1. Ir(C2H4)(CO)3 adsorbed on Al/Ir-terminated IrAl(110): rev-vdW-DF2 shortest Ir–Al bond length between adsorbate and surface 2.53 angstrom, shortest bond from adsorbate Ir to surface Ir 2.88 angstrom, shortest C–Ir bond length between adsorbate and surface 2.01 angstrom, maximum Ir-C bond length within the adsorbate 2.27 angstrom, C-C bond length of the adsorbed species 1.41 angstrom, maximum C-O bond length within the adsorbate 1.18 angstrom